Computed values

- 4H-SiC (P63mc) with Pb on 2.78% of the C sites (1.3×10²¹ cm⁻³), periodic array of neutral dopants, site beside 4 Si (hexagonal), at the undoped r2SCAN lattice, site symmetry 3m, no spin-orbit coupling: TASK on r²SCAN geometries (remark: not checked against measurements; another form is close in energy, and other methods may prefer it) computed mean position of the Pb p gap level above E_VBM 1.16 eV, computed lowest energy of the Pb-derived p level in the gap, relative to the valence band maximum 0.58 eV, computed top of the Pb p impurity level in the band gap, relative to the valence band maximum 1.89 eV, degree of filling of the lead p level in the forbidden gap 100 %, Pb site projection of the Pb p impurity level in the gap 33 %